Simulation summary

Q: What does r²SCAN give for the (010) face of HgP4 (P2_1/c, monoclinic) (10.4 Å slab)?
A: The ionization energy is 5.10 eV.

Task: estimate the GGA-PBE result for the (100) face of copper silver sulfide (AgCuS) (Cmcm, orthorhombic) (7.8 Å slab).
Answer: ionization energy 5.55 eV

Q: What does DFT-LDA give for a two-dimensional structure of MoTe4W (C2/m, monoclinic) (2L)?
A: The ionization energy is 5.06 eV.

Q: What does PBE0@PBE give for the (110) face of CsCl-type rubidium bromide (14.4 Å slab)?
A: The ionization energy is 6.51 eV.